SSeZr (space group P-3m1, #164) | optB88-vdW | elastic constant C33 38.70 GPa | elastic constant C44 9.35 GPa
ordered CdSe0.5Te0.5 (space group R3m, #160) | Stillinger-Weber (force field) | shear modulus (Hill average) 24.30 GPa | Young's modulus (Hill average) 62.26 GPa | energy relative to the P3m1 structure 0.00 meV/atom | Poisson's ratio (Hill average) 0.281 | longitudinal speed of sound in a polycrystal 3.701 km/s | transverse speed of sound in a polycrystal 2.042 km/s